Computed values

Task: estimate the HISS result for an O dangling bond (backed by one Si) with added F near the interface of SiO2 on Si(001) (model 3) (5.4 Å into the a-SiO2 from interface 1) (remark: one site in one model; the site was built around H, so may be tight; a lower structure may be missing; the passivant doesn't stay bonded at the defect; the defect moves or rebonds away from this site; not checked against measurements).
Answer: binding energy with respect to atomic F (positive = exothermic binding), q = -1 → -1 2.35 eV, binding energy relative to an isolated F atom with the Fermi level at the Si valence band maximum (positive = bound) 2.17 eV, F binding energy with respect to the isolated atom, Fermi energy at the centre of the Si band gap (positive if binding is favourable) 2.35 eV and BE relative to gas-phase atomic F (E_C − E_F = 0 in Si, positive = favorable binding) 2.35 eV

Q: What does TASK on r2SCAN+rVV10 geometries give for 2H-MoTe2 (P63/mmc) with P on 1.56% of the Te sites (4.1×10²⁰ cm⁻³) (bulk layered crystal, periodic array of neutral dopants, at the undoped r2SCAN+rVV10 lattice, no spin-orbit coupling) (remark: not checked against measurements; its carriers are neither clearly free nor bound; the valence band edge is ill-defined)?
A: The doping-induced valence-band-edge shift ΔE_v for the lowest split component (minority spin) is -0.187 eV, the minority-spin spectral weight of the lowest level of the split valence band edge is 48 %, the minority-spin VB edge shift (doped − undoped), second-lowest split level is 0.272 eV and the minority-spin spectral weight carried by the second-lowest level arising from the splitting of the valence band maximum (VBM) is 50 %.

Q: What does transition-state theory on r2SCAN+rVV10 give for the reaction Mg-O + H2 → Mg-H + H-O of one molecule with one Mg-O bond in MgSiO3 glass (one representative scissile bond (2.03 Å), attacked Mg centre bound to 5 O, leaving-group O bound to 1 Si and 2 Mg at 121° and 124° to the scissile bond) (remark: not checked against measurements; a learned potential made the glass; other bonds change too; no tunnelling or back reaction)?
A: The log10 of the attempt frequency in s⁻¹ at 25 °C, including the zero-point energy factor is 12.4, the log10 of the attempt frequency in s⁻¹ at 400 °C, including the zero-point energy factor is 12.5 and the log10 of the attempt frequency in s⁻¹ at 900 °C, including the zero-point energy factor is 12.4.

Task: estimate the rev-vdW-DF2 result for the reaction Pt(CH2CHCH2)2* → Pt(CH2CHCH2)(CH2CHCH)* + H* on Si-terminated PtSi(011) (axes b < a < c) precovered with 3.8 N(CH3)2 per nm² (lateral cell area: 1.58 nm²) (remark: this method missed its lab check on clean surfaces' barriers; it binds differently on the clean surface).
Answer: E_TS(covered) − E_TS(clean), both relative to the gas phase 2.53 eV

Q: What does r2SCAN give for an O atom (bonded to 2 Ga and 1 Zn; to 2 Ga and 2 Zn without the defect; 2.93 Å from the defect) at interstitial H (charge -1; as H on metal; nearest metals Zn at 1.6 Å, Zn at 1.7 Å, Ga at 2.7 Å, Zn at 3.0 Å and Ga at 3.5 Å) in gallium zinc oxide (amorphous, 1 Ga per 2 Zn) (remark: not checked against measurements; a learned potential made the glass; usually not the lowest form at this charge; includes a lasting rearrangement of the glass; without the cell's charged background, about 0.2 eV higher per unit of positive charge; with the core hole its sign may differ)?
A: The O 1s binding energy shift without final-state effects, relative to the O average in the defect-free film is -0.09 eV and the O 1s binding energy shift in the initial-state approximation, relative to the same atom without the defect is 0.02 eV.

Q: What does HSE06 give for interstitial lithium neighboring magnesium on the silicon site in α-quartz silicon(IV) oxide in P3221 (spin magnetic moments of 1 and 2 μB in charge states +2 and +1, respectively, metastable in charge state +1) (remark: it has rearranged away from the named sites; the same atoms are lower as another defect)?
A: The transition level ε(1+/2+) measured from the VBM is 0.86 eV and the transition level ε(1+/2+) measured down from the CBM is 6.96 eV.

Q: What does r2SCAN give for a Ti atom (bonded to 5 N at 2.06 to 2.14 Å and 1 O at 2.10 Å; bonded to the added O; 2.3 Å into the electrode from the electrode's outer plane) at interstitial O (0.3 Å into the electrode from the electrode's outer plane) in a stack of TiN(001)/monoclinic HfO2(010)/TiN(001) capacitor with excess oxygen (7.5 atoms/nm²) (remark: one small model of the interface; includes a wider rearrangement of the stack; atoms move off their sites)?
A: The Bader partial charge q of titanium (ground state) is 1.96 e.

Task: estimate the r2SCAN+rVV10 result for AlGaSe3 monolayer, α-In2Se3 structure, selenium-aluminum-selenium-gallium-selenium from the bottom (the polar form is the one with its fourfold metal below, in a form with sixfold metals and the middle anion off-centre, on the polar form's lattice) (remark: not checked against measurements).
Answer: total energy minus that of the polar structure 25.81 meV per 5-atom cell

Task: estimate the rev-vdW-DF2//r2SCAN+rVV10 result for the etch step *InF3 + *O + HF(g) + HF(g) → *InF3-F + *O-H + HF(g) (HF splitting its H-F bond over InF3 and O, with a second HF as the proton's relay) on bixbyite-structure In2O3(111) after fluorination, 10.1 F·nm⁻² (at a site with one In that starts bonded to O at 2.09, O at 2.17, O at 2.29, F at 2.11, F at 2.16 and F at 2.24 Å, 1.78 nm² cell) (remark: not checked against measurements; a higher saddle may lie on the way; a lower path may exist; a surface atom is also pulled from its site; the saddle covers only a later part of the step; the surface has many forms, and lower ones may exist).
Answer: reaction barrier measured from the adsorbed initial state 1.09 eV, energy of the transition state with respect to the infinitely separated reactants -0.22 eV and overall activation energy (maximum energy rise from any state to any later state, desorption included) 1.16 eV

Q: What does HISS + transition-state theory with r2SCAN prefactors give for O-site F in amorphous Ga-Zn mixed oxide ([Ga]:[Zn] = 5:1) (avg. over sites) (remark: a learned potential made the glass; not checked against measurements; a lower hop is often missed; one hop doesn't show how mobile it is)?
A: The lg of the lowest-barrier F migration-hop rate in s⁻¹, charge +1, at 100 °C is -4.9, the lg of the lowest-barrier F migration-hop rate in s⁻¹, charge +1, at 250 °C is 0.3 and the lg of the lowest-barrier F migration-hop rate in s⁻¹, charge +1, at 400 °C is 3.2.

Q: What does PBEsol on r2SCAN+rVV10 geometries give for a free-standing (101) film of 6 cation layers cut from tetragonal (P42/nmc) Hf0.5Zr0.5O2 (indexed on a 3.6 × 3.6 × 5.2 Å cell, Hf and Zr in alternate planes, bare, doped with 1 Zn for Hf and 1 O vacancy per 45 Å² cell, dopants in the outermost cation layer) (remark: the same calculation in r2SCAN+rVV10 missed its lab check; the doped film is only metastable; the doped film is only metastable with the dopants in the middle; includes a rearrangement of a face with the dopants in the middle)?
A: The E_seg relative to the middle of the film (negative means favorable) is -0.965 eV per Zn.

Q: What does r2SCAN+rVV10 give for the reaction SnH2* → Sn* + H2(g) (elimination from an adsorbed fragment; the group's H leaves with one of its own H atoms) bridging neighbouring atoms of two dimers in one row (Ge and Ge) on otherwise clean Ge(001)-(2×1) surface (lateral cell area of 2.56 nm²) (remark: not checked against measurements; a state with two lone dangling bonds may have a lower, spin-polarized form; the surface rearranged as it relaxed)?
A: The ΔE‡ is 0.89 eV and the reverse barrier from the adsorbed products is 0.81 eV.

Q: What does r2SCAN give for tantalum on the hafnium site neighboring magnesium on the hafnium site in ordered Hf0.5Zr0.5O2 in Pc (ordered alloy, lowest-energy configuration for each charge state) (remark: not checked against measurements)?
A: The acceptor ionization energy (1-/0) is 0.26 eV, the pressure coefficient of the energy separation from the VBM up to the (0/-1) level is 4 meV/GPa and the pressure coefficient of the depth of the (0/-1) charge transition level below the conduction band edge is 9 meV/GPa.

Q: What does PBEsol on HSE06 geometries give for a vacant oxygen site neighboring titanium on the zirconium site in monoclinic zirconium(IV) oxide (charge +1, spin 1/2, on the O site with 3 Zr at a mean 2.09 Å, about C1 symmetry, nucleus: O with 1 Ti at 2.09 Å and 3 Zr at 2.16 to 2.30 Å, 2.09 Å from the atom with the most spin)?
A: The ¹⁷O Fermi contact term is 2.77 MHz, the anisotropic ¹⁷O hyperfine coupling constant b (A∥ = a + 2b) is -1.33 MHz, the ¹⁷O quadrupole coupling constant is 1.23 MHz and the net unpaired spin inside the atomic Voronoi polyhedron is 0.009 electrons.

Q: What does rev-vdW-DF2 give for the reaction Mo(NH3)P(PF3)2* → Mo(NH3)P(PF3)* + PF3* on Mo/N-terminated β-Mo2N(001) (remark: this method puts whole depositions too far uphill)?
A: The reaction energy with each species adsorbed separately is 0.17 eV.

Q: What does r2SCAN give for H_i in a-In-Ge-O (In:Ge = 5:1) (155-atom cell, configuration 1) (remark: a learned potential made the glass; the activation energy is too high, to judge by measurements on In-Ga-Zn oxides)?
A: The macroscopic migration barrier, highest saddle on the easiest long-range path minus deepest-site energy, q = +1 is 0.94 eV.

Task: estimate the HISS result for V_O near the HfO2/GaN(0001) interface (1.5 Å into amorphous HfO2 from interface 2 (N face, (000-1), of GaN), site bonded to 3 Hf, E_F at the GaN VBM, relative to O2 molecules) (remark: one site in one model; not checked against measurements).
Answer: formation energy of the defect with charge q = +1 3.73 eV, formation energy of the defect with charge q = -1 10.65 eV and formation energy of the defect with charge q = -2 15.21 eV

Task: estimate the ωB97M-V/SMD//B3LYP-D4 result for Si–O bond cleavage by aqueous HF2⁻ in the low-k organosilicate cluster model Si(CH3)(OH)2-OSiH3 (6 added explicit waters, c(etchant) = 1 mol/L, along the associative path) (remark: this method missed its lab check).
Answer: Gibbs free energy of the reactant complex relative to the separated reactants at 25 °C 23.7 kJ/mol, G(TS1) − G(separated reactants) for Si–F formation at 25 °C 65.4 kJ/mol, Gibbs free energy of the intermediate (adduct) relative to the separated reactants at 25 °C 51.9 kJ/mol, ΔG‡ of the second TS (Si–O scission with H transfer, 25 °C) measured from the separated reactants 59.8 kJ/mol and relative free energy of the product complex (PC) at 25 °C, with the sum of the isolated reactants set to zero 12.3 kJ/mol

Task: estimate the ωB97X-D3(BJ) result for the transition state of the gas-phase oxidative addition Rh(Me-amd)(CO)2 + PH3 → RhH(Me-amd)(PH2)(CO)2 (singlet path; Me-amd: N,N'-dimethylacetamidinate).
Answer: r(P–H) for the bond being broken 1.60 Å, order of the breaking phosphorus-hydrogen bond from Mayer analysis 0.63, length of the developing rhodium–phosphorus bond 2.50 Å, Rh–P Mayer bond order (forming bond) 0.55, length of the developing rhodium–hydrogen bond 1.72 Å and Rh–H Mayer bond order (forming bond) 0.37

Q: What does DD-PBE0 on r2SCAN geometries give for an added Zn atom in a-Na2Si2O5 (charge state 0, averaged over the lowest-energy site in each cell) (remark: not checked against measurements; a learned potential made the glass)?
A: The dissolution energy with respect to a free Zn atom is 0.30 eV.

Task: estimate the ωB97M-V/SMD//B3LYP-D4 result for the reaction in which H2O2 oxidises the Ge–Ge bond of the germanium model fragment Ge(GeH3)2(OH)-GeH3 in an aqueous medium (one-step oxidation, [etchant] = 1 M, 3 extra explicit H2O) (remark: this method missed its lab check).
Answer: electronic energy of the transition state relative to the separated reactants (2 Ge-O bonds form, Ge-Ge breaks and O-O breaks) 96.0 kJ/mol

Task: estimate the r2SCAN on r2SCAN+rVV10 geometries result for intact adsorbed CF3COOH on adsorbate-free W (110) facet (areal coverage of 0.88 per square nanometer).
Answer: electron work function (EWF) with adsorbate 4.85 eV

Task: estimate the ωB97M-V//ωB97X-D3(BJ) result for the formation of Ti(CH2)Cl3 and H2O from Ti(CH3)Cl3 and OH via gas-phase abstraction (remark: this method missed its lab check on activation energies).
Answer: activation enthalpy at 298 K relative to the separated reactants on the doublet surface 5.7 kJ/mol

Task: estimate the LAK ΔSCF on r2SCAN geometries result for a random atom in amorphous oxide with a metal composition of In:Ga:Zn = 2:3:1 (in the absence of defects) (remark: not checked against measurements; a learned potential made the glass).
Answer: ΔE_B(O 1s) relative to the O average in the defect-free film (mean of 64 sites) -0.01 eV, O 1s core-level shift (CLS) from the mean O 1s BE of the defect-free film, minimum across 64 sites -0.84 eV, O 1s core-level shift (CLS) from the mean O 1s BE of the defect-free film, maximum across 64 sites 0.91 eV, 1σ spread of the O 1s core-level binding-energy shift over 64 sites 0.45 eV, mean O 1s binding-energy shift of the 7 sites coordinated by 2 Ga and 1 Zn, referenced to the mean for O in the defect-free film -0.06 eV and mean O 1s binding-energy shift of the 3 sites coordinated by 2 Ga and 2 Zn, referenced to the mean for O in the defect-free film 0.32 eV

Q: What does r2SCAN molecular dynamics give for the As primary knock-on atom (PKA) in ordered In0.5Ga0.5As (zinc blende with CuAu ordering, recoil atom bonded to 2 Ga and 2 In, 144-atom cell, T = 0 K, recoil about 3° off [1-1-1], 66° away from the closest nearest-neighbour bond direction, passing 2.3 Å from the As atom 3.7 Å ahead, one MD trajectory, recoil energy 10.9 eV)?
A: The displacement of the primary knock-on atom from its lattice site at 7.28 fs is 0.38 Å, the displacement of the primary knock-on atom from its lattice site at 9.45 fs is 0.49 Å, the displacement of the primary knock-on atom from its lattice site at 13.89 fs is 0.72 Å, the displacement of the primary knock-on atom from its lattice site at 18.46 fs is 0.94 Å, the displacement of the primary knock-on atom from its lattice site at 27.96 fs is 1.39 Å and the displacement of the primary knock-on atom from its lattice site at 40.54 fs is 1.95 Å.

Q: What does BEEF-vdW on rev-vdW-DF2 geometries give for an ordered monolayer of the amine C6H7N (R-NH2 → RNH2*, R = phenyl) on pristine RuO2(110) (coverage 5.1 molecules nm⁻², 2 per surface cell) (remark: this kind of calculation missed its lab check; r2SCAN+rVV10's magnetism here may be an artefact; such changes were mostly too negative; without spin, though the layer may be magnetic)?
A: The Φ_coated − Φ_uncoated is -2.13 eV.

Q: What does PBEsol give for the [1-10] step on the (110) surface of iridium in Fm-3m (no reconstruction, monolayer-high, from the (5 5 -1) vicinal surface with 9.6 Å wide terraces) (remark: the same calculation in r2SCAN+rVV10 missed its lab check; not converged with the slab's thickness or the k-mesh; the unreconstructed terrace may be unstable against steps)?
A: The energy to form one repeat length of step edge is -109 meV and the step line energy is -40.1 meV/Å.

Q: What does PBEsol give for the band of the Al-O stretch of OH bonded to Al (mixed with the motion of the slab's own bonds; the lower in wavenumber of 2 such; 8 modes per cell) on AlN(0001) surface with 75% of the surface Al sites terminated by OH and 25% by H2O (A_cell = 1.0 nm²) (remark: not checked against measurements; the slab has an unscreened polarization field)?
A: The infrared intensity I_⊥ (per cell, field perpendicular to the surface plane) is 7.7 km/mol.

Q: What does RPBE give for Mo substitution for Al at the coincidence-lattice interface between RuAl(110) and O-terminated α-quartz SiO2(0001) (one impurity atom per 1.26 nm², near-coincidence match of 10:6 surface cells, in-plane rotation 0°, misfit accommodated by straining SiO2 1.1% and -1%) (remark: not checked against measurements; an idealized interface, with no sites tried inside the SiO2; the partner has distorted; the host has moments that may be an artifact; the interface was relaxed in a higher electronic state)?
A: The solute segregation energy to the energetically preferred site from a substitutional site in bulk RuAl (negative if bound) is 0.42 eV.

Q: What does transition-state theory on r2SCAN+rVV10 give for one Cl atom on free-standing monolayer 1H-WS2 with one S vacancy in the upper face (remark: not checked against measurements; bonds of the sheet break open; the atom probably desorbs more easily than it passes; rough, by a factor of ten or more; no tunnelling)?
A: The log10 of the rate of crossing the barrier through the sheet in s⁻¹, from where it lands from above, 25 °C is -121.0, the log10 of the prefactor for crossing the barrier through the sheet in s⁻¹ (from where it lands from above, 25 °C) is 12.7, the log10 of the rate of crossing the barrier through the sheet in s⁻¹, from where it lands from above, 400 °C is -46.5 and the log10 of the prefactor for crossing the barrier through the sheet in s⁻¹ (from where it lands from above, 400 °C) is 12.7.

Task: estimate the ωB97M-V//ωB97X-D3(BJ) result for the gas-phase dissociative electron attachment e⁻ + LaCl2(NEt2) → LaCl2⁻ + NEt2 (remark: not checked against measurements).
Answer: reaction threshold energy from thermochemistry at 0 K 2.51 eV

Task: estimate the r2SCAN result for a vacant oxygen site neighboring calcium on the hafnium site in monoclinic hafnium(IV) oxide (global-minimum configuration found for each charge state) (remark: not checked against measurements).
Answer: Ω_rel at q = 0 5.6 Å3, strain derivative of the formation energy in charge state 0 under tensile biaxial strain in the (001) plane -93 meV/% and formation energy change per unit tensile strain under [100] uniaxial stress, defect charge 0 -40 meV/%